Simulation summary

1. oxygen at the coincidence-lattice interface of molybdenum (110) with the (0001) face of β-phase Si3N4, one solute atom per 1.05 nm², with Si3N4 strained 3.6% and 1.5% to fit a 15:2 surface-cell match at 19.5° rotation: DFT (r2SCAN) (remark: not checked against measurements; an idealized interface, with no sites tried inside the Si3N4; a lower structure may exist; the fracture surfaces are metastable; the parted face has a broken bond, near which the guest sits; includes a transfer of charge that parted faces wouldn't have) surface segregation energy of an interstitial solute from bulk Mo onto the Si3N4 fracture surface (< 0 when bound) -1.86 eV